Computed values

Task: estimate the RPBE result for a single Ir adatom on the fcc Ir (331) surface (without surface reconstruction) (remark: not checked against measurements).
Answer: formation energy relative to the bulk 0.73 eV

Task: estimate the transition-state theory on r²SCAN+rVV10 result for MoCl5 adsorbed on a full inhibitor layer of butylamine (bound by BuNH2 → C4H11N*; 1.7 per nm²), less one molecule per cell, on NH2/NH-terminated amorphous Si3N4 (4.3 NH2/nm², 4.3 NH/nm²) (cell footprint 1.16 nm²) (remark: not checked against measurements; a better pose may have been missed; one patch of a glass that a learned potential made; the slab has a lower form; with estimated vibrations).
Answer: Arrhenius E_a for molecular desorption at 400 °C 1.86 eV, log10(A_des / s⁻¹) for molecular desorption at 400 °C 19.1, base-10 logarithm of the rate constant for desorption of the intact molecule in s⁻¹ at 250 °C 1.2, base-10 logarithm of the rate constant for desorption of the intact molecule in s⁻¹ at 400 °C 5.2 and base-10 logarithm of the rate constant for desorption of the intact molecule in s⁻¹ at 550 °C 7.7

Q: What does r2SCAN meta-GGA give for an O atom (bonded to 3 In and 1 Ga; 2.89 Å from the defect) at an O vacancy holding one H (charge -1; as H on metal; the missing O was bonded to 2 In, 1 Ga and 1 Zn; nearest metals Ga at 1.8 Å, Zn at 1.9 Å, In at 2.3 Å, In at 3.5 Å and In at 3.6 Å) in a-InGaZnO4 cooled at a rate of 270 × 10¹² K/s (remark: not checked against measurements; a learned potential made the glass; metals trap two of the electrons, and in HSE06 such forms are almost never as stable as charge +1; includes a lasting rearrangement of the glass; without the cell's charged background, about 0.2 eV higher per unit of positive charge; with the core hole its sign may differ)?
A: The O 1s XPS binding energy shift (initial-state approximation) referenced to the mean of all O sites in the defect-free film is -0.04 eV and the initial-state oxygen 1s core-electron binding energy minus that of the same atom without the defect is 0.01 eV.

Task: estimate the DFT-LDA result for wurtzite Ga0.75Sc0.25N containing 2.08 at.% lutetium relative to total cations (σ = 0, single SQS configuration, Ga35Sc12LuN48) (remark: not checked against measurements).
Answer: a-axis lattice constant 3.249 angstrom and lattice constant c 5.155 angstrom

Q: What does rev-vdW-DF2 give for SiBr2CH3(a) → CH3(a) + SiBr2(a) at the Si-terminated Mo3Si(110) surface?
A: The d(C–Si) at the transition state for the bond being cleaved is 2.31 angstrom, the magnitude of the imaginary frequency at the transition state in the rigid-slab approximation is 254 1/cm, the q_ads(TS), net Bader charge is -0.55 e and the ZPE correction to E_a,fwd is -0.03 eV.

Task: estimate the RPBE//rev-vdW-DF2 result for the reaction Rh(hfac)(CO)2* → Rh(hfac)(CO)* + CO* on Rh(211) (hfac: hexafluoroacetylacetonate) (remark: this method puts whole depositions too far uphill).
Answer: ΔE_rxn (species adsorbed separately) -0.63 eV

Q: What does HSE06 (relaxed in HSE06) give for one N atom replacing one O atom in amorphous In-Ga-Zn oxide (In:Ga:Zn atomic ratio 1:3:2) (on the oxygen site formerly bound to gallium at 1.84 and 2.01 Å and to zinc at 1.98 and 2.16 Å) (remark: a learned potential made the glass; not checked against measurements, and a related check on crystals missed; one site in one model)?
A: The donor ionization energy (+/0) is 0.69 eV, the (0/-) thermodynamic transition level below the conduction band edge is 1.47 eV, the (+/-) thermodynamic transition level above the valence band edge is 1.88 eV, the (+/0) thermodynamic transition level above the valence band edge is 2.27 eV and the acceptor ionization energy (0/-) is 1.49 eV.

Task: estimate the harmonic transition-state theory on r²SCAN+rVV10//rev-vdW-DF2 result for scission of CH3N(CH)CH2* into CH3N(C)CH2* and H* on the (100) face of the δ phase of Ni2Si terminated by Ni (axes b < a < c) (remark: the same calculation in rev-vdW-DF2 missed its lab check on barriers).
Answer: log10 k_fwd (s⁻¹) at 200 °C 4.5, log10 k_fwd (s⁻¹) at 300 °C 6.0, log10 k_fwd (s⁻¹) at 400 °C 7.0 and common logarithm of the rate constant of the back reaction in s⁻¹ per site, at 300 °C and unit coverages 10.3